We ran SG4 on the (010) surface plane of ordered Cs0.5K0.5C (Pnma) (slab thickness = 8.8 Å) (remark: doubtful: it includes the strain energy of another functional's geometry) and found that its surface formation energy is 0.23 J/m².
When the (100) surface plane of In2BaTe4 (I422) (slab thickness = 8.5 Å) is calculated with r²SCAN, the surface formation energy is 0.19 J/m².
When the (100) surface plane of strontium arsenide (Immm) (slab thickness = 9.1 Å) is calculated with HSE06 (remark: doubtful: it includes the strain energy of another functional's geometry), the surface formation energy is 0.74 J/m².
When the (110) surface plane of BiZr (P4/nmm) (slab thickness = 11.2 Å) is calculated with PBEsol, the surface formation energy is 0.80 J/m².